monoclinic ordered AlP$_{0.25}$As$_{0.75}$ (Pm), neutral Al vacancy (site 3 of 4), 32-atom cell
functional: GGA-PBEsol
remark: doubtful: the moment doesn't fit the electron count, so bands are partly filled on this k-mesh
total spin moment m$_{s}$ of the cell: 1.457 μ_B
maximum local spin moment: 0.140 μ_B